ordered GeSe$_{0.25}$S$_{0.75}$ [P$\bar{1}$], silicon atom occupying a sulfur lattice site, an ordered alloy, on the 2i site with 3 Ge neighbours at a mean 2.44 Å
functional: HSE06 hybrid DFT
distance from the Si atom to its nearest neighbour, S (charge +4): 2.39 Å
displacement of the Si atom from the lattice site (charge +4): 2.06 Å
distance from the Si atom to its nearest neighbour, S (charge +2): 2.24 Å
displacement of the Si atom from the lattice site (charge +2): 0.93 Å
distance from the Si atom to its nearest neighbour, Se (charge +1): 2.43 Å
displacement of the Si atom from the lattice site (charge +1): 0.82 Å